We ran MS2 on tetragonal Ta₄BC [P4/nbm, No. 125] (remark: doubtful: it includes the strain energy of another functional's geometry) and found that its energy relative to the I422 order is -6.411 meV/atom.